BaLa₂O₂ [I4/mmm, #139], (101) facet, 8.1 Å thick film by WC → specific surface energy 0.7 J/m2
Co₃PdNi₂ [P4/mmm, #123], (101) facet, 7.3 Å thick film by HSE06 (remark: doubtful: it includes the strain energy of another functional's geometry) → specific surface energy 1.6 J/m2
Mg₆Pd₂Zn [P3̄m1, #164], (112̄0) facet, 4.6 Å thick film by rev-vdW-DF2 (remark: doubtful: it includes the strain energy of another functional's geometry) → specific surface energy 0.8 J/m2
ScPtAl [Pnma, #62], (001) facet, 11.3 Å thick film by r2SCAN → specific surface energy 1.7 J/m2
Hf₂Ni [I4/mcm, #140], (101) facet, 10.0 Å thick film by TM (remark: doubtful: it includes the strain energy of another functional's geometry) → specific surface energy 2.3 J/m2
Sr₂In₃ [Fdd2, #43], (100) facet, 8.5 Å thick film by r2SCAN → specific surface energy 0.7 J/m2
SrCa₂Te₃ [Immm, #71], (010) facet, 12.8 Å thick film by SCAN+rVV10 (remark: doubtful: it includes the strain energy of another functional's geometry) → specific surface energy 0.4 J/m2
Ba₆IrO₂ [C2/m, #12], (010) facet, 8.7 Å thick film by r2SCAN → specific surface energy 0.4 J/m2
ordered Mg₀.₈Zn₀.₂Se [R3m, #160], (112̄0) facet, 8.3 Å thick film by r2SCAN → specific surface energy 0.5 J/m2
Mg₂MnSe₃ [Imm2, #44], (100) facet, 6.3 Å thick film by r2SCAN (remark: not the ground state) → specific surface energy 0.6 J/m2
Fe₂CoNi₃ [Cmmm, #65], (100) facet, 5.2 Å thick film by r²SCAN+rVV10 (remark: doubtful: it includes the strain energy of another functional's geometry) → specific surface energy 2.9 J/m2
AgGeSiP₃ [Cm, #8], (010) facet, 7.5 Å thick film by PET-MAD-S 1.6 (machine-learned potential) → specific surface energy 0.6 J/m2
Mg3Au2Zn [P4/mmm], (110) surface, 11.7 Å film by LDA (remark: doubtful: it includes the strain energy of another functional's geometry) → specific surface energy 1.2 J/m2
La₅SnTe₄ [I4/m, #87], (110) facet, 14.4 Å thick film by HSE06 (remark: doubtful: it includes the strain energy of another functional's geometry) → specific surface energy 0.6 J/m2
MnFe3PtPd [Pmm2], (110) surface, 4.3 Å film by HSE06 (remark: doubtful: it includes the strain energy of another functional's geometry) → specific surface energy 1.6 J/m2
Ca2Au6Sb [P-3m1], (10-10) surface, 16.5 Å film by r2SCAN → specific surface energy 0.9 J/m2
Mg₃Gd [Fm3̄m, #225], (110) facet, 5.1 Å thick film by r2SCAN (remark: not the ground state) → specific surface energy 0.9 J/m2
Y₅AuSe₄ [I4/m, #87], (100) facet, 9.0 Å thick film by PBEsol → specific surface energy 1.0 J/m2
Sr₂NiO₃Cl [P4/nmm, #129], (100) facet, 5.7 Å thick film by PBEsol → specific surface energy 0.9 J/m2
YZrP₂ [R3̄m, #166], (101̄0) facet, 6.6 Å thick film by r2SCAN → specific surface energy 2.0 J/m2
Hf₂Te₃ [R3̄, #148], (112̄0) facet, 10.3 Å thick film by vdW-DF-cx (remark: doubtful: it includes the strain energy of another functional's geometry) → specific surface energy 0.8 J/m2
SrCuO6I [P312], (11-20) surface, 5.1 Å film by HISS (remark: doubtful: it includes the strain energy of another functional's geometry) → specific surface energy 1.1 J/m2
WPt5 [Cmmm], (100) surface, 5.8 Å film by r²SCAN+SOC (remark: doubtful: it includes the strain energy of another functional's geometry) → specific surface energy 2.4 J/m2
Ca₃La₄ [I4/mmm, #139], (101) facet, 11.1 Å thick film by MACE-MPA-0 (machine-learned potential) → specific surface energy 0.6 J/m2